Computed values

compound, symmetry, case, functional, remark, result
tetragonal zircon bismuth orthovanadate, "I41/amd, No. 141", "Zr_Bi defect, on 1 of 6 sublattice sites", PBEsol, -, ΔE_sub -4.55 eV
VNi6Si, P4/mmm, -, WC, "doubtful: the average over energy may be far from the value at the Fermi level itself, and can even change the other way", density of electronic states g(E) within roughly 0.4 eV on either side of the Fermi level 0.851 states/eV per atom
Rh3Co5, "P2/m, No. 10", -, r²SCAN, -, magnetic moment 1.55 μ_B/atom
YRu2Ga2C, "P4/mmm, No. 123", "neutral V_C defect, periodic cell with 24 atoms", HSE06, -, density of electronic states g(E) within roughly 0.4 eV on either side of the Fermi level 0.310 states/eV per atom
Sr4MoAlO8, "Cmmm, No. 65", "neutral Al_i defect, 28-atom simulation cell, with respect to the elemental phases", HSE06, doubtful: it includes the strain energy of another functional's geometry, energy of formation 1.07 eV
KSrNb2O6F, Immm, "Ti substituting for Nb, 1 in 8", r²SCAN, -, a-axis lattice constant 3.846 Å; unit-cell parameter b 7.655 Å; unit-cell parameter c 22.53 Å; average distance from the dopant site to its 5 nearest neighbors 1.931 Å; change in average atomic volume -0.210 %
HfZr2ZnP, "Cmc21, No. 36", -, rVV10+SOC, doubtful: it relaxed to a cell whose proportions differ from the given one's by over 8%, ΔHf -0.59 eV/atom
HfZr2Ti4N7, R3m, "O substituting for N (site 4 of 7), 14.3% O", BEEF-vdW, -, density of electronic states g(E) within roughly 0.4 eV on either side of the Fermi level 0.435 states/eV per atom